We ran r2SCAN+U on CsNiF$_4$ (P4/mbm) (remark: the magnetic order is undecided) and found that its total magnetic moment per atom is 0.17 μ_B/atom. When Sr$_2$AlOsO$_6$ (Cmmm) is calculated with r2SCAN, the cell volume per atom is 11.6 Å^3/atom.